| Compound | Space group | Case | Functional | Remark | Result |
|---|---|---|---|---|---|
| clean ZrN(100) surface | - | etch step CHF3(g) → CHF2 (on 2 Zr) + F (on 1 Zr) (CHF3 breaking its C-F bond), 1.36 nm² cell | transition-state theory on rev-vdW-DF2//r2SCAN+rVV10 | not checked against measurements; its electronic state is in doubt | common logarithm of the reaction frequency per free site in s⁻¹ at 25 °C, gas supplied at 1 Torr -1.4; common logarithm of the reaction frequency per free site in s⁻¹ at 250 °C, gas supplied at 1 Torr 0.3; common logarithm of the reaction frequency per free site in s⁻¹ at 600 °C, gas supplied at 1 Torr 1.5; log10 of the unimolecular rate constant in s⁻¹ at 25 °C, adsorbed state to transition state 4.5; log10 of the unimolecular rate constant in s⁻¹ at 250 °C, adsorbed state to transition state 8.3; log10 of the unimolecular rate constant in s⁻¹ at 600 °C, adsorbed state to transition state 10.3 |
| Si-C oxidation in SiF₃-CH₂SiH₃ (SiC or SiCO cluster model) by peroxyethanoic acid, aqueous | - | 3 further explicit waters, etchant at 1 mol/L, multistep oxidation | ωB97M-V/SMD//B3LYP-D4 | this method missed its lab check; probably too high, as this functional overestimates saddles with a long O-O bond | gas-phase electronic energy term in the Gibbs free energy barrier ΔG‡ at 25 °C 157.9 kJ/mol; solvation contribution to the Gibbs free energy of activation (implicit solvent, 25 °C) -95.6 kJ/mol; vibrational zero-point term in the activation Gibbs energy at T = 25 °C 4.0 kJ/mol; thermal enthalpy component of the free energy barrier at 25 °C -4.5 kJ/mol; activation entropy term −TΔS‡ at 25 °C 65.7 kJ/mol |
| Mg | P63/mmc | cleavage on the (0001) plane, cut between atomic planes 2.57 Å apart | RPBE on rescaled r2SCAN geometries | not checked against measurements | work of cleavage into two relaxed (1×1) surfaces 0.986 J/m^2; unrelaxed cleavage energy (total for both faces) 0.988 J/m^2; σ_max of the rigid traction–separation curve (estimated at the r²SCAN peak position) 6.20 GPa |
| N₂(ads) on Rh(111) at a preadsorbed hfac coverage of 1.3 nm⁻² | - | 1.57 nm² cell, hfac: hexafluoroacetylacetonate | RPBE//rev-vdW-DF2 | the same calculation in rev-vdW-DF2 missed its lab check on clean surfaces | E_ads (negative if bound) -0.14 eV |
| gaseous Ta(NMe2)4 | - | name: tetrakis(dimethylamido)tantalum | binary-encounter-Bethe (BEB) theory on G0W0 levels//ωB97X-D3(BJ) | not checked against measurements | total electron ionization cross section at 8 eV 0.850 Å²; total electron ionization cross section at 10 eV 2.54 Å²; total electron ionization cross section at 12 eV 4.53 Å²; total electron ionization cross section at 15 eV 8.76 Å²; total electron ionization cross section at 20 eV 18.0 Å²; total electron ionization cross section at 30 eV 30.9 Å² |
| the gas-phase ion-pair formation e⁻ + Ge(NMe2)3 → Ge(NMe2)2⁻ + NMe2⁺ (rearranged) + e⁻ | - | - | B2GP-PLYP-D3(BJ)//ωB97X-D3(BJ) | not checked against measurements | thermochemical reaction threshold ΔE(0 K) 6.81 eV |
| hydrolytic cleavage of the scandium–oxygen bond of the Sc₂O₃ model compound ScF₂(H₂O)-OSc(OH)₂(H₂O) by H₃O⁺ in aqueous acid | - | 3 further explicit waters, etchant at 1 mol/L, hydrolysis | PBE0-D3(BJ)/SMD//B3LYP-D4 | this method missed its lab check; includes the metal's uptake of water; the metal may hold too few waters; forms with a further bridge, which can be much lower, were left out | ΔG of the reactant complex vs. separated reactants (25 °C) -105.2 kJ/mol; free energy barrier to Sc–O bond breaking measured from the isolated reactants at 25 °C -63.4 kJ/mol |
| SiO₂(101) surface (α-cristobalite) bearing 4.9 OH/nm² as single silanols | - | reaction O-Cu(acac)* + HCOOH → O-Cu(O2CH)* + Hacac (co-reactant's ligand exchange; following O-H* + Cu(acac)2 → O-Cu(acac)* + Hacac; the grafted Cu is bonded to one O of the surface), 1.63 nm² cell | r2SCAN+rVV10 | - | q_Bader of the reacting Cu atom at the TS 1.27 e; q_Bader of the reacting H atom at the TS 0.65 e |
| ruthenium metal (Ru) | P6₃/mmc | Sb substituting for Ru at the basal ⟨a⟩ edge dislocation, Burgers vector 1/3⟨11-20⟩, line along ⟨1-100⟩, glide plane (0001), one defect per 9.3 Å of line | GGA-PBEsol | - | shortest interatomic distance to Sb in the bulk crystal 2.70 angstrom; net charge on the antimony atom from Löwdin population analysis, in the bulk 0.13 e |
| aqueous cleavage of the Si-Si bond of SiF3-SiH2CH3 (a cluster model of carbon-doped silicon) by water | - | 3 further explicit waters, in pure water, associative path | ωB97M-V/C-PCM//B3LYP-D4 | this method missed its lab check; a structure keeps a stray imaginary mode | G(product complex) − G(separated reactants) at 25 °C -83.7 kJ/mol |
| Mo(110) (clean surface) | - | surface Mo atom (bonded to 10 Mo, and to 2 C of the adsorbate; 0.1 Å above the adsorbate-free surface's top heavy atom) beside intact adsorbed dicobalt hexacarbonyl tert-butylacetylene, coverage 0.65 per nm² | PBEsol ΔSCF on r2SCAN+rVV10 geometries | its lab check passed, but had no case like this; partly dissociated, with a bond stretched by over 18% | Mo 3d5/2 core-level binding energy (CLBE, Fermi-level reference, aligned to one measured peak) 227.71 eV; Mo 3d5/2 BE shift from the substrate signal -0.19 eV |
| gaseous LaPhCl | - | name: chloro(phenyl)lanthanum | ωB97M-V//ωB97X-D3(BJ) | not checked against measurements | EA (adiabatic, to the rearranged anion) 0.97 eV |